Calculated properties

PbAg₂SrBr₆ in R3̄, rhombohedral by r2SCAN+rVV10 -> band centre from the valence band top (filled shells, Br 4p) -2.16 eV